When Ti5Si2C3 MAX phase(01-12) is calculated with r2SCAN meta-GGA, the E_vac − EF is 4.06 eV.
We ran r2SCAN meta-GGA on MnFe4Ga(10-3) (P-1) and found that its E_vac − EF is 4.61 eV.
When the (112) surface of MnAu2 (I4/mmm) is calculated with r2SCAN meta-GGA, the E_vac − EF is 4.33 eV.
We ran r2SCAN meta-GGA on the (131) surface of TiWTc (Cmcm) and found that its E_vac − EF is 4.64 eV.
When CuAu-type LiBi(211) is calculated with r²SCAN+rVV10, the E_vac − EF is 3.77 eV.
When the (001) surface of Ti2V3C4 (C2/m) is calculated with r2SCAN meta-GGA, the E_vac − EF is 3.65 eV.
When La5Hg2(221) (C2/c) is calculated with r2SCAN meta-GGA, the E_vac − EF is 3.10 eV.
We ran r2SCAN meta-GGA on the (301) surface of Rh5Pt4 (I4/mmm) and found that its E_vac − EF is 5.33 eV.